Simulation summary

Calculations on the Rh/O/Rh sandwich with fcc (001) leads and an O coverage of 15.6 atoms/nm² (bottom layer named first, in-plane close-packed directions parallel) with DFT (r2SCAN) (remark: an idealized interface) yield a σ$_{Bader}$(O) of -13.6 e/nm².

With ωB97M-V//ωB97X-D3(BJ), we obtain for gaseous TiCl4(NMe3) (name: tetrachloro(trimethylamine)titanium) a proportion of Ti 3d character in the extra electron's orbital in the optimised anion structure of 77 %, a proportion of Cl 3p character in the extra electron's orbital in the optimised anion structure of 16 %, a fraction of the excess-electron orbital not spanned by the occupied free-atom shells at the anion equilibrium geometry of 7 % and an RMS orbital radius of the additional electron in the relaxed negative ion of 1.3 Å.

With DFT (r2SCAN), we obtain for O at the coincidence interface of Mo(110) with Ti-terminated TiN(111) (most stable interstitial site, one solute atom per 0.98 nm², matched at 14:13 surface cells, rotated by 0.8°, TiN strained by 0.2% and -2.7%) (remark: not checked against measurements; an idealized interface, with no sites tried inside the TiN) an energy change on moving the solute from an interstitial site in bulk Mo to the segregation site of -3.33 eV.

With PBEsol on rescaled r2SCAN geometries, we obtain for a free-standing (100) slab, 0.51 nm thick, of NiSi in Pnma (8 atomic layers, Si termination top and bottom, bulk-truncated d$_{12}$(Si–Ni) = 0.87 Å) (remark: this method missed its lab check on elements' work functions) a WF of 4.94 eV.